Computed values

NbRh₂Al₃(110) slab (space group P4/mmm), 6.2 Å thick by PET-OMat-S (machine-learned potential) -> specific surface energy 1.75 J m-2
Mg₃HgSe₄ (space group P4̄3m) by PBEsol -> mean atomic volume 26.8 Å^3/atom
CaCu₆Sb₄ (space group P3), neutral vacancy on the Cu sublattice (7-fold site), 33-atom cell, chemical potentials of the pure elements by r²SCAN -> E_f -0.16 eV
B₄C₂SeS (space group I4̄) by LAK -> mean atomic volume 9.5 Å^3/atom
SrI₂ (space group R3̄m), sheet, 1 monolayer by GW (G₀W₀@r2SCAN) -> computed band-gap energy 7.38 eV
Pd₃AuSn₂Sb₆(0001) slab (space group R3̄), 3.8 Å thick by HSE06 -> electronic density of states near the Fermi level (within about 0.2 eV) 0.260 states/eV per atom
Fe₂Al(110) slab (space group I4₁/amd), 7.6 Å thick by HISS -> electron work function 3.80 eV
Sr2CuSi (space group R3m), neutral Si vacancy, 28-atom cell, from the pure elements by PBEsol -> E_f 1.99 eV
YFe4As2 (space group P42/mnm), (100) surface, 10.7 Å film by MS-PBEl (remark: doubtful) -> electron work function 4.42 eV
BaMgPtGe2 (space group I-4m2), (100) surface, 6.6 Å film by r²SCAN -> specific surface energy 0.90 J m-2
CaNiSiGe2 (space group I4mm), (100) surface, 4.2 Å film by vdW-DF-cx (remark: doubtful: it includes the strain energy of another functional's geometry) -> specific surface energy 1.09 J m-2
InGa₃N₂As₂ (space group Cmm2) by r2SCAN-L -> electronic density of states near the Fermi level (within about 0.4 eV) 0.119 states/eV per atom
HfFe2Ge (space group Fm-3m) by MACE-MPA-0 (machine-learned potential) -> VRH shear modulus G 93.96 GPa, Young's modulus (Voigt–Reuss–Hill average) 244.2 GPa, elastic tensor component C11 307.9 GPa, elastic tensor component C12 150.7 GPa, elastic tensor component C44 105.8 GPa, Poisson's ratio (Voigt–Reuss–Hill average) 0.300
Mg₂Ge (space group P31m), substitutional Zn on the Mg site (4-fold site), 1/18 substitution by PBEsol -> substitution energy E_sub 0.36 eV
CuPtSb(110) slab (space group F4̄3m), 12.9 Å thick by HSEsol -> computed band-gap energy 0.00 eV
Be2Nb3 (space group P4/mbm), Mn substituting for Nb (12-fold site), 1 in 18 by HSE12 -> electronic density of states near the Fermi level (within about 0.4 eV) 0.580 states/eV per atom
KNa2P (space group Fm-3m), (110) surface, 12.7 Å film by HSE12s (remark: doubtful: it includes the strain energy of another functional's geometry) -> specific surface energy 0.43 J m-2
CrAsSe (space group Pca21), neutral Cr vacancy, 24-atom cell by PBEsol+DMFT -> largest local d moment surviving at long times in the paramagnet 3.391 μB, largest unscreened (instantaneous) d-shell local moment 3.597 μB
TaMo₂Se₃S₃ (space group Cm) by vdW-DF2 -> electronic density of states near the Fermi level (within about 0.4 eV) 0.358 states/eV per atom
CsH₄AlO₂F₄ (space group C2/c), neutral interstitial H, 24-atom cell, chemical potentials of the pure elements by SevenNet-0 (machine-learned potential) -> E_f 2.55 eV
SrCoAsO₆ (space group P312) by r²SCAN -> formation enthalpy -1.69 eV per atom
Nb₆FeSn₂ (space group P31m), substitutional Ga on the Sn site, 1/6 substitution by PBEsol -> electronic density of states near the Fermi level (within about 0.4 eV) 0.782 states/eV per atom
SrPdPO₅ (space group C2/c), neutral vacancy on the O sublattice (site 3 of 3), 32-atom cell, chemical potentials of the pure elements by MACE-MPA-0 (machine-learned potential) -> E_f 3.35 eV
Rh3PtTe8 (space group C2/m), neutral Rh vacancy (site 1 of 2), 36-atom cell, from the pure elements by r²SCAN (remark: doubtful: the cell, or its vacuum, may be too small for this result) -> E_f 2.02 eV